Computed values

Crystal  Space group  Method  Remark  Alloy formation enthalpy from the I-4m2 parent compounds SnSi4C5 and GeSi4C5 [meV/atom]
SnGeSi8C10  C222  PW91  doubtful: it includes the strain energy of another functional's geometry  3.926